At the DFT-PBEsol level, SrInB2O6 (#148) shows a bulk modulus of 98 GPa.
According to DFT-PBEsol, YGa (#63) has a bulk modulus of 73 GPa.
According to DFT-HSE06, LaPdGa3 (#107) has a bulk modulus of 88 GPa.
At the DFT-PBEsol level, CaMg3AsSe2Cl (#71) shows a bulk modulus of 51 GPa.
According to SevenNet-0 (machine-learned potential), Zr4GaN2S (#187) has a bulk modulus of 142 GPa.
At the PET-OMat-S (machine-learned potential) level, V2Co (#140) shows a bulk modulus of 203 GPa.
At the DFT-r2SCAN level, Ge3TiO8 (#47) shows a bulk modulus of 245 GPa.
According to DFT-PBEsol, CsYCdCl6 (#149) has a bulk modulus of 15 GPa.